At the collision theory for hard spheres 5 Å across level, the gas-phase ligand-exchange reaction SnHCl + AlH$_3$ → SnH$_2$ + AlH$_2$Cl (remark: not checked against measurements; no saddle was found, and the real rate may be far lower; the pair may be trapped as a complex) shows a log10 of an upper bound on the rate constant in cm³ molecule⁻¹ s⁻¹ (100 °C, high-pressure limit) of -9.4, a log10 of an upper bound on the rate constant in cm³ molecule⁻¹ s⁻¹ (200 °C, high-pressure limit) of -9.3, a log10 of an upper bound on the rate constant in cm³ molecule⁻¹ s⁻¹ (300 °C, high-pressure limit) of -9.3 and a log10 of an upper bound on the rate constant in cm³ molecule⁻¹ s⁻¹ (400 °C, high-pressure limit) of -9.2. At the collision-limit rate theory on PW6B95-D3(BJ)//ωB97X-D3(BJ) level, the gas-phase ligand exchange Hf(CH3)3I + Al(CH3)3 → Hf(CH3)4 + Al(CH3)2I (remark: not checked against measurements; no saddle was found, and the real rate may be far lower) shows a log10 of an upper bound on the rate constant in cm³ molecule⁻¹ s⁻¹ (100 °C, high-pressure limit) of -15.0, a log10 of an upper bound on the rate constant in cm³ molecule⁻¹ s⁻¹ (200 °C, high-pressure limit) of -13.7, a log10 of an upper bound on the rate constant in cm³ molecule⁻¹ s⁻¹ (300 °C, high-pressure limit) of -12.9 and a log10 of an upper bound on the rate constant in cm³ molecule⁻¹ s⁻¹ (400 °C, high-pressure limit) of -12.3. According to collision-limit rate theory on ωB97M-V//ωB97X-D3(BJ), the gas-phase ligand exchange MnCp2 + Al(CH3)3 → Mn(CH3)Cp + Al(CH3)2Cp (remark: not checked against measurements; no saddle was found, and the real rate may be far lower; a ground state's spin is unsure) has a log10 of an upper bound on the rate constant in cm³ molecule⁻¹ s⁻¹ (100 °C, high-pressure limit) of -17.7, a log10 of an upper bound on the rate constant in cm³ molecule⁻¹ s⁻¹ (200 °C, high-pressure limit) of -15.8, a log10 of an upper bound on the rate constant in cm³ molecule⁻¹ s⁻¹ (300 °C, high-pressure limit) of -14.6 and a log10 of an upper bound on the rate constant in cm³ molecule⁻¹ s⁻¹ (400 °C, high-pressure limit) of -13.8. At the collision-limit rate theory on ωB97M-V//ωB97X-D3(BJ) level, the gas-phase ligand-exchange reaction Zr(C$_2$H$_5$)F$_3$ + Zn(C$_2$H$_5$)$_2$ → Zr(C$_2$H$_5$)$_2$F$_2$ + Zn(C$_2$H$_5$)F (remark: not checked against measurements; no saddle was found, and the real rate may be far lower) shows a log10 of an upper bound on the rate constant in cm³ molecule⁻¹ s⁻¹ (100 °C, high-pressure limit) of -25.6, a log10 of an upper bound on the rate constant in cm³ molecule⁻¹ s⁻¹ (200 °C, high-pressure limit) of -22.1, a log10 of an upper bound on the rate constant in cm³ molecule⁻¹ s⁻¹ (300 °C, high-pressure limit) of -19.9 and a log10 of an upper bound on the rate constant in cm³ molecule⁻¹ s⁻¹ (400 °C, high-pressure limit) of -18.3. According to collision-limit rate theory on PBE0-D3(BJ)//ωB97X-D3(BJ), the gas-phase ligand exchange CuCl + Si(CH3)3(N(CH3)2) → Cu(N(CH3)2) + SiCl(CH3)3 (remark: not checked against measurements; no saddle was found, and the real rate may be far lower; the pair may be trapped as a complex) has a log10 of an upper bound on the rate constant in cm³ molecule⁻¹ s⁻¹ (100 °C, high-pressure limit) of -21.1, a log10 of an upper bound on the rate constant in cm³ molecule⁻¹ s⁻¹ (200 °C, high-pressure limit) of -18.4, a log10 of an upper bound on the rate constant in cm³ molecule⁻¹ s⁻¹ (300 °C, high-pressure limit) of -16.7 and a log10 of an upper bound on the rate constant in cm³ molecule⁻¹ s⁻¹ (400 °C, high-pressure limit) of -15.4. According to collision-limit rate theory on PBE0-D3(BJ)//ωB97X-D3(BJ), the gas-phase reaction TiH$_2$I$_2$ + H$_2$ → TiH$_3$I + HI (remark: the same calculation in ωB97M-V missed its lab check on rates; no saddle was found, and the real rate may be far lower) has a log10 of an upper bound on the rate constant in cm³ molecule⁻¹ s⁻¹ (100 °C, high-pressure limit) of -34.5, a log10 of an upper bound on the rate constant in cm³ molecule⁻¹ s⁻¹ (200 °C, high-pressure limit) of -28.9, a log10 of an upper bound on the rate constant in cm³ molecule⁻¹ s⁻¹ (300 °C, high-pressure limit) of -25.3 and a log10 of an upper bound on the rate constant in cm³ molecule⁻¹ s⁻¹ (400 °C, high-pressure limit) of -22.7. According to collision-limit rate theory on PBE0-D3(BJ)//ωB97X-D3(BJ), the gas-phase reaction Sc(OH)$_2$Br + H$_2$O → Sc(OH)$_3$ + HBr (remark: the same calculation in ωB97M-V missed its lab check on rates; no saddle was found, and the real rate may be far lower; a structure keeps a stray imaginary mode) has a log10 of an upper bound on the rate constant in cm³ molecule⁻¹ s⁻¹ (100 °C, high-pressure limit) of -17.7, a log10 of an upper bound on the rate constant in cm³ molecule⁻¹ s⁻¹ (200 °C, high-pressure limit) of -15.9, a log10 of an upper bound on the rate constant in cm³ molecule⁻¹ s⁻¹ (300 °C, high-pressure limit) of -14.7 and a log10 of an upper bound on the rate constant in cm³ molecule⁻¹ s⁻¹ (400 °C, high-pressure limit) of -13.9. According to collision-limit rate theory on PW6B95-D3(BJ)//ωB97X-D3(BJ), the gas-phase ligand exchange TiH3Br + AlH3 → TiH4 + AlH2Br (remark: not checked against measurements; no saddle was found, and the real rate may be far lower; the pair may be trapped as a complex) has a log10 of an upper bound on the rate constant in cm³ molecule⁻¹ s⁻¹ (100 °C, high-pressure limit) of -16.8, a log10 of an upper bound on the rate constant in cm³ molecule⁻¹ s⁻¹ (200 °C, high-pressure limit) of -15.2, a log10 of an upper bound on the rate constant in cm³ molecule⁻¹ s⁻¹ (300 °C, high-pressure limit) of -14.2 and a log10 of an upper bound on the rate constant in cm³ molecule⁻¹ s⁻¹ (400 °C, high-pressure limit) of -13.4.